Simulation summary

compound & symmetry & system & theory & remark & result \\
\hline
HfTi2C3 & P-3m1 & - & MACE-MPA-0 (machine-learned potential) & - & ΔE_f -0.88 eV/atom \\
monoclinic NaOH (010) & P21/m & 10.1 Å film & PBE+D3(BJ) & - & EA 1.51 eV \\
ε-FeSi-type NiSi & - & - & DFT (r2SCAN) & - & near-Fermi-level density of states (DOS, window half-width ≈ 0.4 eV) 0.321 states/eV per atom \\
trigonal MgZn2O3 & P3m1 & Mg-site Au (site 1 of 2), 1 in 6 & DFT (r2SCAN) & doubtful: it includes the strain energy of another functional's geometry & substitution energy 7.77 eV \\
orthorhombic ordered Ta0.5Nb0.5P & Imm2 & neutral Nb-site vacancy, 32-atom cell, from the pure elements & optB88-vdW & doubtful: it includes the strain energy of another functional's geometry & formation enthalpy 4.44 eV \\
W2Mo2SSe7 & Pm & P substituting for Se (site 5 of 7), 1 in 14 & r2SCAN+D3(BJ) & - & a 5.692 Å; b 3.288 Å; c 12.77 Å; average nearest-neighbor distance at the 3-coordinate dopant site 2.390 Å; relative change in volume per atom -1.379 % \\
tetragonal ZrMn4Al8 & I4/mmm & - & DFT (r2SCAN) & - & a 8.639 Å; c 4.840 Å \\
spinel Co3S4 & - & S-site Te, 6.25% Te & DFT-PBEsol & - & near-Fermi-level density of states (DOS, window half-width ≈ 0.4 eV) 0.614 states/eV per atom \\